{"formula": "underdense amorphous InGaZnO4 of density 5.24 g/cm³", "case": "O atom (bonded to 1 In and 2 Zn; 3.88 Å from the defect) at an O vacancy holding one H (charge +1; as H on metal; the missing O was bonded to 2 In and 2 Zn; nearest metals In at 2.2 Å, Zn at 2.3 Å, Zn at 3.2 Å, In at 3.3 Å and Ga at 3.5 Å)", "xc": "HSE06 on r2SCAN geometries", "remark": "such values missed their lab check; a learned potential made the glass; includes a lasting rearrangement of the glass", "quadrupole coupling C_Q of ¹⁷O [MHz]": 4.43}
{"formula": "a shorted capacitor of polar (Pca21) Hf0.5Zr0.5O2 (001) between Mo(110) electrodes", "case": "8 cation planes thick, ordered alloy, bcc Mo strained to fit the film, abrupt single-domain model, polarization counted from cubic fluorite, with La in place of all the outermost cations and 1/2 O removed for each outermost cation at its top interface, polarized toward the top interface", "xc": "RPBE on r2SCAN+rVV10 geometries", "remark": "the same calculation in HSE06 missed its lab check", "electron barrier (interface that the polarization points away from) [eV]": 1.40, "electron barrier (interface that the polarization points toward) [eV]": 1.34, "hole barrier (interface that the polarization points away from) [eV]": 2.74, "hole barrier (interface that the polarization points toward) [eV]": 2.79}
{"formula": "paratellurite (TeO2)", "case": "titanium at the tellurium position", "xc": "HSE06 hybrid DFT", "remark": "this charge state isn't settled", "distance from the Ti atom to its nearest neighbour, O (charge +3) [Å]": 1.67, "displacement of the Ti atom from the lattice site (charge +3) [Å]": 0.94, "distance from the Ti atom to its nearest neighbour, O (charge 0) [Å]": 1.74, "displacement of the Ti atom from the lattice site (charge 0) [Å]": 0.28, "distance from the Ti atom to its nearest neighbour, O (charge -2) [Å]": 1.78, "displacement of the Ti atom from the lattice site (charge -2) [Å]": 0.42}
{"formula": "polar orthorhombic (Pca21) Hf0.5Zr0.5O2 with La on 6.25% of the cation sites and compensating vacancies on 1.56% of the O sites", "case": "biaxially strained (+2%) (111) film, one Hf15Zr15La2O63 special quasi-random supercell, monodomain state, direction 1 the long axis and direction 3 the polar axis, with P measured from fluorite", "xc": "r2SCAN+rVV10", "remark": "not checked against measurements", "piezoelectric constant d33,f of a clamped film (along its normal) [pm/V]": -2.16}
{"formula": "the reaction Ir(hfac)* + O* → Ir(CF3C(O)CC(CF3)O)* + OH* on Ir(211)", "case": "hfac: hexafluoroacetylacetonate", "xc": "optB88-vdW//rev-vdW-DF2", "remark": "the same calculation in rev-vdW-DF2 missed its lab check", "activation barrier from the separately adsorbed reactants [eV]": 1.37}
{"formula": "amorphous oxide of In and Zn in the atomic ratio 2:1", "case": "In atom (bonded to 5 O at 2.07 to 2.31 Å), quenched, defect-free, sample ID 1", "xc": "r2SCAN with semicore states", "remark": "such values missed their lab check, which had only other elements; a learned potential made the glass", "quadrupole coupling C_Q of ¹¹⁵In [MHz]": 423}
{"formula": "alpha-quartz GeO2", "case": "oxygen vacancy paired with the oxygen vacancy, charge -1, spin 1/2, about C2 symmetry, nucleus: O with 2 Ge at 1.73 to 1.75 Å, 3.57 Å from the atom with the most spin, mean of 2 alike", "xc": "r2SCAN on HSE06 geometries", "remark": "in a test radical the isotropic part was over 25% off the all-electron value", "isotropic ¹⁷O hyperfine coupling a [MHz]": -7.65, "axial ¹⁷O hyperfine coupling b (A∥ = a + 2b) [MHz]": -0.29}
{"formula": "clean NiAl(110)", "case": "reaction HfCl4 → HfCl3* + Cl* at a full inhibitor layer of aniline (bound by aniline → C6H6N* + ½ H2; 4.3 per nm²), less one molecule per cell,, surface cell area 0.92 nm², p = 10 Pa", "xc": "transition-state theory on optB88-vdW//r2SCAN+rVV10", "remark": "not checked against measurements; from a constrained structure, not a true saddle; the top may be a constrained point on the way into the layer; with estimated vibrations", "log10 of the rate constant of the reaction from the adsorbed state in s⁻¹ (250 °C)": 6.2}
{"formula": "Ru(0001)/a-RuO2/Ru(0001) sandwich with a roughly 7 Å melt-quenched RuO2 layer between hcp Ru electrodes", "case": "lowest-energy of 3 small samples, layers listed bottom to top, close-packed rows parallel", "xc": "LDA + Landauer transport", "remark": "the same calculation in r2SCAN missed its lab check on sharp joins of pure metals; a learned potential made the glass; the film has reacted with the leads; its magnetic state is unsure", "specific resistance [fΩ m²]": 2.35, "mean electron reflection probability [%]": 79.9, "Landauer conductance per area [×10¹⁵ S/m²]": 0.3400}
{"formula": "Rh(CH2CHCH2)3 + SiHCl3 → Rh(CH2CHCH2)2(SiCl3) + CH3CHCH2 (silylation, gas phase)", "xc": "PBE0-D3(BJ)//ωB97X-D3(BJ)", "remark": "not checked against measurements", "activation enthalpy at 298 K (from separated reactants, singlet path) [kJ/mol]": 15.6}
{"formula": "SiF3_ad → SiF2_ad + F_ad on δ-Ni2Si (100) (Ni-terminated, axes b < a < c)", "xc": "optB88-vdW//rev-vdW-DF2", "remark": "not checked against measurements", "reaction energy (each species adsorbed separately) [eV]": 0.64}
{"formula": "polar orthorhombic (Pca21) ZrO2 with Gd on 6.25% of the cation sites and compensating vacancies on 1.56% of the O sites", "case": "all stresses relaxed to zero, one SQS model Zr30Gd2O63, homogeneous (not domain-wall) switching with polar and spacer layers swapped", "xc": "DFT-LDA", "remark": "the same calculation in r2SCAN+rVV10 missed its lab check; real films switch at far lower fields", "intrinsic coercive field from the path's steepest slope (forward) [MV/cm]": 8.0, "intrinsic coercive field from the path's steepest slope (backward) [MV/cm]": 6.8}
{"formula": "bixbyite In2O3", "sg": "Ia-3", "case": "Fe on In's site, charge +1, spin 2, on the In site with 6 O at a mean 2.19 Å, about C2 symmetry, nucleus: In with 6 O at 2.16 to 2.32 Å, 3.81 Å from the atom with the most spin, mean of 2 alike", "xc": "DD-PBE0 on HSE06 geometries", "quadrupole coupling eQVzz/h of ¹¹⁵In [MHz]": 187, "net spin on the atom (in its Voronoi cell) [electrons]": 0.003}
{"formula": "the gas-phase dissociative electron attachment e⁻ + SbEtCl2 → SbCl2 + C2H5⁻", "xc": "CCSD(T)//ωB97X-D3(BJ)", "remark": "not checked against measurements", "thermochemical threshold energy at 0 K [eV]": 2.65}
{"formula": "amorphous InGaZnO_x (In/Ga/Zn molar ratio 4/2/3)", "case": "O atom (bonded to 2 In, 1 Ga and 1 Zn; 3.81 Å from the defect) at interstitial H (charge +1; as a hydroxyl; nearest metals Ga at 2.5 Å, In at 2.5 Å, In at 2.6 Å, Ga at 2.7 Å and In at 2.8 Å)", "xc": "HSE06 on r2SCAN geometries", "remark": "such values missed their lab check; a learned potential made the glass", "quadrupole coupling C_Q of ¹⁷O [MHz]": 2.72}
{"formula": "bare ruthenium(0001)", "case": "bis(ethylcyclopentadienyl)ruthenium adsorbed on a full inhibitor layer of CF3COOH (bound by CF3COOH → C2O2F3* + ½ H2; 6.3 per nm²), less one molecule per cell,, in-plane cell area 1.57 nm²", "xc": "r2SCAN+rVV10", "remark": "the inhibitors move aside, over an unknown barrier", "shortest distance from the molecule's H to an inhibitor's F [Å]": 2.40, "height of the precursor's Ru above the undisturbed layer's top heavy atom [Å]": 3.2, "net Bader charge of the adsorbed molecule [e]": 0.37}
{"formula": "an interstitial N2 molecule in amorphous In-Ga-Zn oxide (In:Ga:Zn = 3:1:1)", "case": "charge 0, as an N2 molecule, with N bonded to no metal, and N bonded to no metal", "xc": "r2SCAN meta-GGA", "remark": "a learned potential made the glass", "N-N bond length [Å]": 1.094, "highest harmonic wavenumber of the defect's atoms, with the host held [cm-1]": 2388, "mean Bader charge of that N [e]": -0.04}
{"formula": "otherwise H-covered Si(110)", "case": "reaction AsH2* + H* → AsH* + H2(g) (elimination from an adsorbed fragment; the group's H leaves with the other site's H) at two bonded surface atoms (Si-AsH2 and Si-H), 1.25 nm² cell", "xc": "r2SCAN+rVV10", "remark": "its k-points omit Γ, so the gap may be too wide", "highest occupied level of the slab (before the step, relative to vacuum) [eV]": -5.29, "lowest unoccupied level of the slab (before the step, relative to vacuum) [eV]": -3.23}
{"formula": "amorphous oxide of In and Ga in the atomic ratio 2:1", "case": "In atom (bonded to 5 O at 2.04 to 2.22 Å), quenched, defect-free, sample ID 1", "xc": "LAK on r2SCAN geometries", "remark": "such values missed their lab check, which had only other elements; a learned potential made the glass", "quadrupole coupling C_Q of ¹¹⁵In [MHz]": 116}
{"formula": "electron-induced dipolar dissociation of gaseous RuOCl3 into O⁻ and RuCl3⁺", "xc": "B2GP-PLYP-D3(BJ)//ωB97X-D3(BJ)", "remark": "not checked against measurements", "thermochemical threshold energy at 0 K [eV]": 12.51}
{"formula": "NH2/NH-terminated β-Si3N4(0001) (6.0 NH2/nm², 6.0 NH/nm²)", "case": "etch step (*N)2(*NH)SiF + H2O(g) → (*N)2SiF(OH)···*NH2 (H2O adding across the Si-N back bond (to *NH); biaxially strained by +2%), A_cell = 1.56 nm²", "xc": "HSE06-D3(BJ)//r2SCAN+rVV10 with a CCSD(T) cluster correction", "remark": "not checked against measurements", "adsorption energy before reaction (negative if bound) [eV]": -0.39, "reaction energy (from the separated reactants to the product) [eV]": 0.64}
{"formula": "clean TiN(100)", "case": "diethyl disulfide adsorbed, surface cell area 1.16 nm², p = 10 Pa", "xc": "transition-state theory on optB88-vdW//r2SCAN+rVV10", "remark": "not checked against measurements", "log10 of the equilibrium fractional coverage by the intact molecule, ignoring reactions (250 °C)": -3.3}
{"formula": "e + ClO2F → F + ClO2+ + 2e (dissociative ionization, gas phase)", "xc": "CCSD(T)//ωB97X-D3(BJ)", "remark": "not checked against measurements", "thermochemical threshold energy at 0 K [eV]": 12.45}
{"formula": "dehydrated amorphous SiO2 with strained, exposed Si sites and 1.4 free OH/nm²", "case": "C atom (bonded to 2 H, N and C) of intact adsorbed BuNH2, surface concentration Γ = 0.69 nm⁻²", "xc": "r2SCAN on r2SCAN+rVV10 geometries", "remark": "one small patch, and a learned potential made the glass; the surface is metastable, as it has a lower form", "Bader charge of C (ground state) [e]": 0.29, "Bader charge of C (with the core hole, counting its charge) [e]": -0.77, "adsorbate's gain of Bader electrons with the core hole (which overstates the charge transfer)": 0.10}
{"formula": "gaseous Ru(allyl)2⁺", "case": "doublet, cation of: bis(allyl)ruthenium", "xc": "ωB97X-D3(BJ)", "zero-point energy [eV]": 3.893}
{"formula": "thermal ALD of RuSi on Ru/Si-terminated CsCl-type RuSi(110) from Ru(chd)(CO)3, then SiH3CH3", "case": "doses: 10 Pa for 2 s then 100 Pa for 10 s, with 5 s purges, chd: 1,3-cyclohexadiene", "xc": "a mean-field microkinetic model on r2SCAN+rVV10//rev-vdW-DF2 (worse than guessing on published processes)", "remark": "this model missed its lab check; growth from the precursor alone may be false; the model has no sink for the precursor's carbon, so any that stays limits growth; no growth of RuSi, with solid C favoured; that may be false, as this functional puts deposition too far uphill; not yet steady", "net Ru growth per cycle (100 °C) [atoms/nm²]": 0.0092, "net Si growth per cycle (100 °C) [atoms/nm²]": 0.00}
{"formula": "the aqueous equilibrium [Co(C2H4NO2)(H2O)4]⁺ ⇌ [Co(C2H4NO2)(OH)(H2O)3] + H⁺", "case": "ligand, in any protonation state: glycinate", "xc": "r2SCAN-D4/SMD//B3LYP-D4 with no outer waters and a literature proton hydration energy", "remark": "the same calculation in ωB97M-V/SMD missed its lab check; the method's mean absolute error on like measurements is 4.0 log units", "pKa at 25 °C": 11.0}
{"formula": "W", "sg": "Im-3m", "case": "H trapped at a vacancy", "xc": "r2SCAN meta-GGA", "remark": "not checked against measurements; it has a very soft mode at the vacancy, so its vibrations are rough", "log10 of the vacancies per host atom needed to trap half of the H (100 °C)": -19.5, "log10 of the vacancies per host atom needed to trap half of the H (400 °C)": -11.3, "log10 of the vacancies per host atom needed to trap half of the H (800 °C)": -7.5}
{"formula": "bromellite (BeO)", "case": "zirconium at the beryllium position", "xc": "G₀W₀@r2SCAN + r2SCAN relaxation energies", "remark": "less sure for a partly filled d or f shell; a charge may not be stable; the host's gap may be too narrow; not converged with the cell's size; not checked against measurements", "transition level above valence band (-1/-2) [eV]": 9.37}
{"formula": "4H-SiC", "case": "iron at the carbon position, Wyckoff 2a site, 4-fold coordinated by Si, mean neighbour distance 1.89 Å", "xc": "DD-RSH-CAM", "distance from the Fe atom to its nearest neighbour, Si (charge 0) [Å]": 2.08, "displacement of the Fe atom from the lattice site (charge 0) [Å]": 1.03, "distance from the Fe atom to its nearest neighbour, C (charge -1) [Å]": 2.01, "displacement of the Fe atom from the lattice site (charge -1) [Å]": 1.60}
{"formula": "gas-phase dissociative ionization e⁻ + SiMe3(NMe2) → SiMe2(NMe2) + CH3⁺ + 2 e⁻", "xc": "ωB97M-V//ωB97X-D3(BJ)", "remark": "not checked against measurements", "thermochemical threshold energy at 0 K [eV]": 13.67}
{"formula": "(-111)-oriented monoclinic HfO2 after surface hydroxylation (2.3 × 10¹⁴ terminal and 2.3 × 10¹⁴ bridging OH groups/cm²)", "case": "Si atom (bonded to H and 3 C) of intact adsorbed SiHMe3, surface concentration Γ = 0.76 nm⁻²", "xc": "PBEsol ΔSCF on r2SCAN+rVV10 geometries", "remark": "its lab check passed, but had no case like this", "core-level Si 2p3/2 binding energy (from the vacuum level of the adsorbate-free surface, calibrated to one measured line) [eV]": 105.72}